1. B4 ZnO, P<sub>O</sub>, net spin 1 μB at charge +6 and 0 μB at charge +5: HISS (remark: it has rearranged away from the named sites; the same atoms are lower as another defect; an unsure charge correction; such values missed their lab check) relaxation energy in charge state +6, from the equilibrium geometry of charge state +5 1.28 eV, Huang–Rhys factor for lattice relaxation after the charge-state change +5 → +6, evaluated in charge state +6 80, effective phonon energy at charge +6, +6/+5 configuration coordinate 14 meV, relaxation energy in charge state +5, from the equilibrium geometry of charge state +6 1.10 eV, Huang–Rhys factor for lattice relaxation after the charge-state change +6 → +5, evaluated in charge state +5 72, effective phonon energy at charge +5, +6/+5 configuration coordinate 13 meV
2. monoclinic HfO<sub>2</sub>, (W<sub>Hf</sub> + v<sub>O</sub>) complex, charge 0, spin 1, on the O site with 4 Hf at a mean 2.20 Å, about C1 symmetry, nucleus: W with 6 O at 2.06 to 2.19 Å, part of the defect and with the most spin: DD-PBE0 on HSE06 geometries (remark: transition-metal guests' couplings missed their lab check; the orbital term is left out, and may be large; the isotropic part lacks core polarization) axial part b of the tungsten-183 hyperfine interaction (A∥ = a<sub>iso</sub> + 2b) 8.49 MHz
3. SiO2 on Si3N4, Si dangling bond (backed by two N and one O) with As in place of the Si (charge -1; spin moment 1 μB; 0.1 Å into the amorphous Si3N4 from the interface; nearest its centre are As at 0.0 Å, N at 1.8 Å and O at 1.8 Å) in a stack: PBEsol on HSE06 geometries (remark: atoms' shifts narrowly missed their lab check; one small model of the interface) defect-induced initial-state N 1s core-level shift for one atom 1.8 Å from the defect center -0.30 eV, defect-induced initial-state O 1s core-level shift for one atom 1.8 Å from the defect center -0.88 eV, defect-induced initial-state Si 2p core-level shift for one atom 2.9 Å from the defect center -0.68 eV, defect-induced initial-state O 1s core-level shift for one atom 2.9 Å from the defect center -0.44 eV, defect-induced initial-state Si 2p core-level shift for one atom 3.0 Å from the defect center -1.38 eV, initial-state O 1s core-electron binding energy shift (ΔCEBE) induced by the defect on one atom lying 3.1 Å from its centre, the lower in value of 2 classes at that radius -0.50 eV
4. protolysis of Hf(N(CH<sub>3</sub>)<sub>2</sub>)4 by H<sub>2</sub>O<sub>2</sub> in the gas phase, giving Hf(N(CH<sub>3</sub>)<sub>2</sub>)3(OOH) and HN(CH<sub>3</sub>)<sub>2</sub>: r2SCAN-D4//ωB97X-D3(BJ) (remark: the same calculation in ωB97M-V missed its lab check on activation energies; part of the path wasn't followed, so the barrier may be higher) ΔH‡(298 K) relative to separated reactants on the singlet surface -67.3 kJ/mol
5. gaseous Co(acac)(C2H4)⁻, doublet, anion of: (acetylacetonato)(ethylene)cobalt: ωB97X-D3(BJ) E<sub>ZPE</sub> 4.447 eV
6. TiSi in Pnma, I<sub>i</sub>, another low site, I takes a site of Si and pushes that atom out, I next to 7 Ti and 4 Si, host Si displaced off the lattice sites, 0.10 Å from the nearest ideal Si site: r²SCAN (remark: not checked against measurements; the lowest interstitial has a host atom off its site, which may take a high barrier to reach; the small cell strains the interstitial, raising its energy) E − E<sub>ref</sub> (no ZPE, ref. = most stable site in r2SCAN, with I adjacent to 7 Ti + 4 Si and host Si moved off-lattice) 0.13 eV
7. atomic Cl adsorbed on 4H-SiC(0001), with one H on each top Si atom, coverage 1.02 per nm², reacted: HCl (with H from the surface, unbound): HSE06-D3//r2SCAN+rVV10 (remark: not checked against measurements) reactive adsorption energy (against half a free Cl2 molecule) 0.43 eV
8. Sn at the Rh(111)/β-Si<sub>3</sub>N<sub>4</sub>(0001) coincidence interface, one solute atom per 1.56 nm², matched at 25:3 surface cells, rotated by 30°, Si3N4 strained by 2% and 2%: RPBE (remark: the same calculation in r2SCAN missed its lab check; an idealized interface, with no sites tried inside the Si3N4; the fracture surfaces are metastable) Rice-Wang ΔW<sub>sep</sub> per solute, solute retained on the cleaved Rh surface (< 0 embrittling) -0.75 eV
9. near-interface V_O plus N for Al<sub>2</sub>O<sub>3</sub> on Ga-terminated GaAs(001), 0.1 Å into the amorphous Al2O3 from interface 1, the upper cation-terminated (001) face of GaAs against Al2O3: HSE06 (remark: one site in one model; includes a wider rearrangement of the stack; a lower structure may be missing; not checked against measurements) reaction energy ΔE of passivation by atom exchange with N<sub>2</sub> molecules, for a Fermi level in the middle of the GaAs band gap (ΔE < 0 if exothermic) 0.67 eV, ΔE<sub>pass</sub> for NH<sub>3</sub> → 3/2 H<sub>2</sub> passivation (exothermic < 0), E<sub>F</sub> at midgap of GaAs 1.78 eV
10. w-AlN, (B<sub>Al</sub> + Si<sub>Al</sub>) complex, charge -1: r²SCAN (remark: such values missed their lab check, which had only other elements) initial-state ΔBE(Al 2p) vs. defect-free crystal (single atom at r = 2.5 Å from defect center) -0.08 eV, initial-state ΔBE(Al 2p) vs. defect-free crystal (single atom at r = 2.9 Å from defect center) -0.62 eV, initial-state ΔBE(Al 2p) vs. defect-free crystal (single atom at r = 3.1 Å from defect center) -0.47 eV, initial-state ΔBE(Al 2p) vs. defect-free crystal (single atom at r = 3.6 Å from defect center) -0.94 eV, initial-state ΔBE(Al 2p) vs. defect-free crystal (single atom at r = 3.8 Å from defect center) -0.48 eV, initial-state ΔBE(Al 2p) vs. defect-free crystal (single atom at r = 4.1 Å from defect center) -0.93 eV
11. W in Im-3m, solute Mo on the (110) surface, unreconstructed, with the step along [1-11], on the vicinal (5 4 -1) surface with terraces 11.6 Å wide, one Mo per 8.2 Å of step, with Mo as an adatom on the terrace: RPBE on rescaled PBEsol geometries atomic magnetic moment of molybdenum 0.0 μ_B
12. amorphous InGaO_x (In/Ga = 1/2), O atom (bonded to 1 In and 2 Ga; 3.62 Å from the defect) at an O vacancy holding two H (charge +2; as one H on metal and a hydroxyl; the missing O was bonded to 1 In and 2 Ga; nearest metals Ga at 1.9 Å, In at 2.2 Å, Ga at 2.5 Å, Ga at 2.8 Å and Ga at 3.6 Å): r²SCAN (remark: such values missed their lab check; a learned potential made the glass) ¹⁷O quadrupole coupling constant (C_Q) 4.74 MHz, electric field gradient asymmetry parameter 0.56
13. MoBr<sub>4</sub> adsorbed on C<sub>2</sub>H<sub>5</sub>-precovered Mo(110) with 3.6 C<sub>2</sub>H<sub>5</sub> per nm², 1.12 nm² cell: RPBE//rev-vdW-DF2 (remark: the same calculation in rev-vdW-DF2 missed its lab check on clean surfaces; an adsorbed state may be short-lived) surface binding energy of the adsorbate, E<sub>b</sub> (negative if bound) -2.07 eV
14. AsH3 adsorbed on bare In0.5Ga0.5As(110), coverage 0.69 per nm², intact: r2SCAN+rVV10 (remark: the alloy is an ordered stand-in) shortest As-Ga bond length between adsorbate and surface 2.63 Å, largest change in As-H bond length on adsorption -0.013 Å
15. a shorted capacitor of polar (Pca21) ZrO2 (111) between Ru(0001) electrodes, 8 cation planes thick, hcp Ru strained to fit the film, abrupt single-domain model, polarization counted from cubic fluorite: PBEsol on r2SCAN+rVV10 geometries (remark: the same calculation in r2SCAN+rVV10 missed its lab check; includes any change in the interface's bonding) electron barrier change ΔΦ<sub>n</sub> upon polarization switching (away from the electrode minus toward it) -0.23 eV
16. amorphous SiO<sub>2</sub> at a free-OH density of 1.4 nm⁻², reaction Si(CF3COO)4* + 4 H* (on O) → Si vacancy holding 4 H + Si(CF3COO)4(g) at a top Si atom (originally bonded to 4 O), 1.45 nm² cell: ωB97M-V//r2SCAN+rVV10 (remark: not checked against measurements; a state is an ion pair, not a neutral adsorbed molecule; a state may be metastable; another Si also takes a fifth neighbour, which the equation doesn't show; crowded by its periodic images; one patch of a glass that a learned potential made; the site is in a strained three-membered ring; the surface is metastable, as it has a lower form) energy to desorb the etch product 2.02 eV
17. amorphous InZnO_x (In/Zn = 2/1), In atom (bonded to 5 O; 3.56 Å from the defect) at an O vacancy holding two H (charge +2; as one H on metal and a hydroxyl; the missing O was bonded to 3 In and 1 Zn; nearest metals In at 2.1 Å, In at 2.1 Å, In at 2.6 Å, Zn at 2.9 Å and In at 3.2 Å): r²SCAN (remark: not checked against measurements; a learned potential made the glass; without the cell's charged background, about 0.2 eV higher per unit of positive charge; with the core hole its sign may differ) In 1s binding energy shift without final-state effects, relative to the In average in the defect-free film 0.24 eV, initial-state indium 1s core-electron binding energy minus that of the same atom without the defect 0.23 eV
18. hydroxylated (111) surface of bixbyite-type In<sub>2</sub>O<sub>3</sub> with a bridging OH coverage of 3.4 nm⁻², surface O atom (bonded to H and In, and to In of the adsorbate; 0.8 Å above the adsorbate-free surface's top heavy atom) beside the adsorbed product of the step O-InMe2* + H2O → O-InMe(OH)* + CH4 (earlier: InMe3 binds at O-H and loses Me as CH4), coverage 0.56 per nm²: PBEsol ΔSCF on r2SCAN+rVV10 geometries (remark: its lab check passed, but had no case like this; the product may have lower forms) O 1s binding energy (referenced to the vacuum level of the adsorbate-free surface, calibrated to one measured line) 535.84 eV, ΔBE(O 1s) vs. the substrate peak 1.79 eV
19. In-Ga-Zn oxide (amorphous, 2:1:3 metal atomic ratio), In atom (bonded to 4 O and 1 H; to 5 O without the defect; 1.91 Å from the defect) at an O vacancy holding one H (charge +1; as H on metal; the missing O was bonded to 1 In and 2 Zn; nearest metals Zn at 1.8 Å, In at 2.0 Å, Zn at 2.6 Å, Zn at 3.4 Å and Zn at 3.4 Å): r²SCAN (remark: not checked against measurements; a learned potential made the glass; without the cell's charged background, about 0.2 eV higher per unit of positive charge; with the core hole its sign may differ) In 1s binding energy shift without final-state effects, relative to the In average in the defect-free film 0.47 eV, initial-state indium 1s core-electron binding energy minus that of the same atom without the defect 0.72 eV
20. a Si dangling bond (backed by two Si and one Ge) near the interface of HfO2/SiO2 on Si0.5Ge0.5(001) strained to Si, 0.5 Å into the Si0.5Ge0.5 from interface 1, the upper (001) face of Si0.5Ge0.5 against SiO2, total charge 0, reaction: Si-H → bare Si + H in a nearby bond: HISS (remark: one path at one site in one model; the products have a lower arrangement; the same calculation in HSE06 missed its lab check) reverse reaction barrier 0.78 eV, reaction energy, ΔE 2.03 eV
21. added chlorine atom in amorphous Mo<sub>2</sub>C, mean over cells, most stable site half filled in equilibrium with ideal Cl2 gas: RPBE on rescaled r2SCAN geometries (remark: not checked against measurements; a site's energy may be too low, if the glass itself settled; a most stable site has a host atom moved to another place, and a lower one may have been missed; the glass itself settled at a site, which makes this unsure; a learned potential made the glass) decadic logarithm of the 25 °C gas pressure in bars 56.7, decadic logarithm of the 100 °C gas pressure in bars 47.2, decadic logarithm of the 400 °C gas pressure in bars 30.4
22. Sc-substituted polar orthorhombic HfO<sub>2</sub> with Sc on 12.5% of cation sites and 3.12% of the O sites vacant to compensate it, clamped to the polar phase's (111) plane at 0% biaxial strain, in its own lowest orientation, one quasi-random Hf28Sc4O62 cell: PBEsol (remark: not checked against measurements) energy difference from the polar Pca2_1 film, E − E<sub>film</sub>(Pca2_1) 0.0 meV per formula unit
23. amorphous InGaO_x (In/Ga = 3/1), In atom (bonded to 4 O at 2.05 to 2.15 Å), defect-free, quenched sample 8: r²SCAN (remark: such values missed their lab check, which had only other elements; a learned potential made the glass) ¹¹⁵In quadrupole coupling C_Q (eQV_zz/h) 219 MHz, electric field gradient asymmetry parameter 0.14
24. bare monoclinic ZrO2(-111), ordered monolayer of the alcohol C4H10O (R-OH → RO* + H*, R = butyl, H* on a surface anion), 2.25 molecules per nm², 1 per cell: r2SCAN+rVV10 on rev-vdW-DF2 geometries (remark: not checked against measurements) SAM formation energy per molecule vs the unfunctionalized surface and gas-phase precursor (negative if exothermic) -1.91 eV
25. bare C54-TiSi2(001), N atom (bonded to 2 C and Hf, and to Ti of the surface; one of 2 alike) of intact adsorbed Hf(NEtMe)4, coverage 0.64 per nm²: RPBE ΔSCF on r2SCAN+rVV10 geometries (remark: not checked against measurements; the thin slab distorts; the surface is metastable, as it has a lower form) core-level N 1s binding-energy shift (relative to N bonded to 2 C and Hf in gaseous Hf(NEtMe)4, after adding the adsorbate-free surface's work function) -0.73 eV
26. (111) face of Cu<sub>2</sub>O with no preadsorbed species, etch step *Cu + *OH + HCl(g) → *Cu-Cl + H2O(g) (HCl turning OH into H2O; once the site has reacted with 1 HCl), 1.24 nm² cell: r2SCAN+rVV10 (remark: other bonds change too; the saddle covers only a later part of the step; the surface is metastable, as it has a lower form) barrier ZPE correction (referenced to the adsorbed initial state) -0.02 eV, zero-point energy difference, transition state minus isolated reactants -0.01 eV
27. hydroxylated α-Al2O3(0001), with 5.1 terminal OH and 5.1 bridging OH per nm², reaction O-H* + SiH(NMe2)3 → O-SiH(NMe2)2* + HNMe2 (first ligand exchange), 1.37 nm² cell: ωB97M-V//r2SCAN+rVV10 (remark: not checked against measurements) ΔE<sub>ads</sub> before reaction (negative if bound) -1.07 eV, E(separated products) − E(separated reactants) -1.15 eV, energy of the separated products relative to the separated reactants, at the best site found -1.26 eV, energy of reaction from isolated reactants to adsorbed products, before any product desorbs -1.59 eV, desorption energy E<sub>des</sub> (gaseous product) 0.44 eV
28. zircon-type HfSiO<sub>4</sub>, (Al<sub>Si</sub> + N<sub>O</sub>) complex, charge +3, spin 1/2, about C1 symmetry, nucleus: Hf with 8 O at 2.07 to 2.64 Å, 3.44 Å from the atom with the most spin: r2SCAN on HSE06 geometries (remark: the isotropic part lacks core polarization) A<sub>iso</sub>(¹⁷⁷Hf) 5.70 MHz, ¹⁷⁷Hf dipolar HFC A<sub>dip</sub> (A∥ = A<sub>iso</sub> + 2A_dip) 1.43 MHz
29. Nb4N3 in I4/mmm, Au on N's site, the lowest of the inequivalent sites, rich limits set by the pure elements or spontaneous vacancies, ignoring other compounds: r²SCAN (remark: not checked against measurements) Au impurity formation energy in the Nb-rich limit, referenced to bulk Au 5.43 eV, Au impurity formation energy in the N-rich limit, referenced to bulk Au 7.60 eV
30. pristine β-Si<sub>3</sub>N<sub>4</sub>(0001), Si atom (in Cl4Si2; bonded to 3 Cl and Si, and to N of the surface) of reacted Si2Cl6 (split into Cl4Si2 (on N and Si) and 2 × Cl (on Si)), coverage 0.67 per nm²: r2SCAN+rVV10 (remark: the surface is metastable, as it has a lower form; other products may be lower) min. Si-Cl bond distance 2.05 Å, length of the longest silicon–chlorine bond 2.41 Å, interatomic distance between bonded Si atoms 2.34 Å, bond length between adsorbate Si and surface N 1.74 Å, height h above the top non-H atom of the adsorbate-free slab 1.2 Å
31. Ga<sub>2</sub>O<sub>3</sub> (amorphous), O atom (bonded to 3 Ga; 1.62 Å from the defect) at interstitial H (charge +1; as a hydroxyl; nearest metals Ga at 2.4 Å, Ga at 2.4 Å, Ga at 2.6 Å, Ga at 2.7 Å and Ga at 3.4 Å): LAK on r2SCAN geometries (remark: such values missed their lab check; a learned potential made the glass) ¹⁷O quadrupole coupling constant (C_Q) -3.88 MHz
32. (100) surface of Si<sub>0.5</sub>Ge<sub>0.5</sub>, reconstructed p(2×2) with buckled dimers and initially bare, after adsorbing 9.8 O per square nanometre, removal of one surface atom as Ge(g), 1.23 nm² cell: r2SCAN+rVV10 (remark: not checked against measurements; a rebuilt layer, which a real surface needn't reach; an upper bound; one random arrangement of the alloy) removal energy at the easiest site found, with any ligands taken from the surface 6.48 eV